r²SCAN predicts that an O atom (neighbours Ga at 1.95 Å (which has 5 O), Zn at 2.06 Å (4 O), In at 2.12 Å (5 O), In at 2.29 Å (5 O); 1.58 Å from the defect) at an O vacancy (charge +2; the missing O was bonded to 1 In, 1 Ga and 2 Zn; nearest metals Ga at 2.0 Å, Zn at 2.1 Å, Zn at 2.2 Å, In at 2.4 Å and Ga at 3.5 Å) in amorphous InGaZnO4 (remark: not checked against measurements; a learned potential made the glass; without the cell's charged background, about 0.2 eV higher per unit of positive charge; with the core hole its sign may differ) has an initial-state O 1s core-level binding energy shift relative to the O average in the defect-free film of 0.84 eV and an initial-state ΔBE(O 1s) vs. the same atom without the defect of 1.16 eV.